First-principles data

## Hf2NbGe (P4/mmm), (110) surface, 9.8 Å film
vdW-DF3-opt2 results
remark: doubtful: it includes the strain energy of another functional's geometry
surface formation energy: 1.92 J/m2

## trigonal U2N2Te (P-3m1, No. 164), neutral N vacancy, 30-atom supercell, elemental reference states
MACE-MPA-0 (machine-learned potential) results
defect formation enthalpy ΔH_f: 3.69 eV

## orthorhombic Zn2GaNO2 (100) surface (Cmc2_1, No. 36), 4.8 Å thick film
DFT-LDA results
E_vac − E_VBM: 5.76 eV

## AuIn, (001)-oriented slab, roughly 13 angstroms thick
MVS results
work function φ: 4.41 eV

## Cu3Au-type MnNi3, Mo-on-Ni substitution, 16.7% Mo-doped
r2SCAN meta-GGA results
remark: doubtful
net μ_spin per cell: 7.426 μB
maximum atom-resolved spin moment: 3.320 μB

## tetragonal CaMnSb2 (100) surface (P4/nmm, No. 129), 4.3 Å thick film
mBEEF results
remark: not the ground state
work function φ: 4.26 eV

## rhombohedral Ni2CuAl4 (11-20) surface (R3m, No. 160), 5.5 Å thick film
DFT-LDA results
remark: doubtful: the k-mesh, or the interpolation on it, may be too coarse
density of states N(E) averaged over approximately E_F ± 0.2 eV: 0.617 states/eV per atom

## hexagonal KHBr2 (11-20) surface (P6_3/mmc, No. 194), 5.1 Å thick film
HSEsol results
electron affinity (EA): 1.80 eV

## orthorhombic Ca3Cu2O5 (010) surface (Immm, No. 71), 5.7 Å thick film
DFT (PBEsol) results
electron affinity (EA): 3.74 eV

## titanite-type CaGe2O5 (C2/c, No. 15), Cd-on-Ca substitution, 16.7% Cd-doped
DD-r²SCANH results
calculated largest energy gap near the Fermi level: 5.897 eV
calculated energy gap between occupied and unoccupied states: 5.897 eV

## NiIn4 (R-3m), Mg substituting for In (12-fold site), 1 in 28
HSEsol results
density of states N(E) averaged over approximately E_F ± 0.4 eV: 0.342 states/eV per atom

## orthorhombic TaVSe5 (Pmn2_1, No. 31)
HSE06+D3 results
calculated bandgap energy: 1.18 eV

## Sr2ZrMnO6 (Fm-3m)
r²SCAN+rVV10 results
remark: not the ground state
maximum atom-resolved spin moment: 2.584 μB

## monoclinic Mg3Cd2HgTe6 (Cm, No. 8), neutral Mg on the Cd site (site 2 of 2), 36-atom supercell
HSE06 hybrid DFT results
calculated largest energy gap near the Fermi level: 1.826 eV
calculated energy gap between occupied and unoccupied states: 1.826 eV

## triclinic Ca2Zn2As3 (P-1, No. 2), neutral As on the Ca site (10-fold site), 28-atom supercell, elemental reference states
r2SCAN meta-GGA results
defect formation enthalpy ΔH_f: 4.47 eV

## orthorhombic UO2Br (Cmcm, No. 63), two-dimensional structure, number of layers: 2
r²SCAN+D3(BJ) results
cleaving energy: 0.23 J/m2